Computed values

According to r2SCAN+rVV10, Ta3Te4Se2 in C2/m has a formation energy from the elements of -0.6 eV/atom.
According to r2SCAN+U, Sr4Mn3Ge3O15 in P63/m has an unscreened free-carrier plasma energy ħω_p of 0.74 eV, a lowest principal unscreened plasma frequency of 0.63 eV, a lowest plasmon energy of 0.71 eV, a width of the transparency window above the plasmon of 0.99 eV, a percentage of solar radiation absorbed by an opaque slab of 88 % and a VLT (10 nm film) of 91 %.
At the r2SCAN+rVV10 level, Pd2RuTe6 in Pnnm shows a density of states at the Fermi level of 0.36 per eV per atom.
According to r2SCAN+rVV10, C12H8CoN10 in C2/m has an energy above the convex hull of 331 meV per atom, a cohesive energy of 5.12 eV/atom and a ρ of 1.66 g/cc.
At the r2SCAN level, La2Rh3AuSn4 in P-4m2 shows an orbital-resolved DOS at E_F for La 5d (eV⁻¹ per La atom) of 0.85, an orbital-resolved DOS at E_F for La 4f (eV⁻¹ per La atom) of 0.10, an orbital-resolved DOS at E_F for Rh 4d (eV⁻¹ per Rh atom) of 0.66, an orbital-resolved DOS at E_F for Au 5d (eV⁻¹ per Au atom) of 0.13, an orbital-resolved DOS at E_F for Sn 5s (eV⁻¹ per Sn atom) of 0.044 and an orbital-resolved DOS at E_F for Sn 5p (eV⁻¹ per Sn atom) of 0.48.
According to HSE06, KH2Cl3 in C2/c has a computed smallest valence-to-conduction band separation at the same k-point of 6.80 eV and a computed SOC-corrected band gap of 6.80 eV.
At the r2SCAN+rVV10 shifted to the HSE06 gap level, TlAlS2 in C2/c shows a refractive index along the a axis at 589 nm of 2.54, a refractive index along the b axis at 589 nm of 2.54 and a RI (λ = 589 nm, ⊥ ab plane) of 2.60.
According to r2SCAN+rVV10 shifted to the HSE06 gap, CaSnSiS4 in P21/m has a refractive index at 589 nm in a direction 18° from the a axis of 2.60, a refractive index along the b axis at 589 nm of 2.76 and a principal refractive index at 589 nm (axis inclined 36° to c) of 2.82.
At the r2SCAN level, Mg2Pd2Au3 in C2/m shows an unscreened free-carrier plasma energy ħω_p of 6.29 eV, a lowest principal unscreened plasma frequency of 5.76 eV, a −Re(ε)/Im(ε) at a wavelength of 633 nm of 0.61, a percentage of solar radiation absorbed by an opaque slab of 31 %, a VLT (10 nm film) of 34 % and a hyperbolic bandwidth of 0.00 eV.
At the r2SCAN+rVV10 level, InGaSe3 in Cc shows a B_0 of 34 GPa.
At the r2SCAN+rVV10 level, Sr4BiSbO in I4mm shows an occupation n_6s per Bi atom of 1.8, a VBM-referenced center of mass of the occupied Bi 6s partial DOS of -9.71 eV, an occupation n_6p per Bi atom of 4.9, a VBM-referenced center of mass of the occupied Bi 6p partial DOS of -1.15 eV, an occupation n_5s per Sb atom of 1.8 and a VBM-referenced center of mass of the occupied Sb 5s partial DOS of -8.10 eV.
At the r2SCAN+rVV10 level, K2Ag2Te3 in Cmcm shows a formation energy from the elements of -0.6 eV/atom.